Simulation summary

aluminum tin sulfide Al₂SnS [#122]
functional: HSE12s
calculated Eg^dir: 1.839 eV

GeSi₄ [#166]
functional: LDA
calculated Eg^dir: 1.244 eV

WRe₂S₂Se₄ [#8]
functional: B3LYP
calculated Eg^dir: 1.422 eV

Ga₂AlP₂Sb [#8], constrained to the Ga₂AlP₂As lattice
functional: GW (G0W0@HSE06)
calculated Eg^dir: 1.522 eV